First-principles data

- KAuI4 (P21/c), (001) surface, 6.8 Å film: r²SCAN electron affinity 4.9 eV
- CsTeSe3(001) surface (P2_1/c, monoclinic), 6.5 Å thick: HSE06 electron affinity 3.1 eV
- MgBi2F12 (P-1, triclinic), two-dimensional structure, number of layers: 2: r2SCAN+D3(BJ) electron affinity 7.8 eV
- InSbTe2(11-20) surface (R3m, rhombohedral), 6.4 Å thick: sX-LDA electron affinity 4.4 eV
- WMoSTe3 (P2_1/m, monoclinic), two-dimensional structure, number of layers: 2: HSE06 electron affinity 3.4 eV
- Sc2InN3(001) surface (Cmcm, orthorhombic), 6.8 Å thick: LDA electron affinity 3.0 eV
- Ge3O4, (010) surface slab, with a thickness of about 12 Å: HSE06 electron affinity 3.8 eV
- GeP, sheet: HSE06 electron affinity 4.1 eV
- InGa4AsSb4(010) surface (Cm, monoclinic), 8.6 Å thick: HISS electron affinity 3.7 eV
- Hf2SSe3 (P2_1/m, monoclinic), two-dimensional structure, 1 ML: rVV10 electron affinity 5.1 eV
- Cu2AsCl (P3m1), (11-20) surface, 5.0 Å film: r²SCAN electron affinity 4.7 eV
- Ga2TeS, two-dimensional structure: MS-PBEl (remark: doubtful) electron affinity 3.6 eV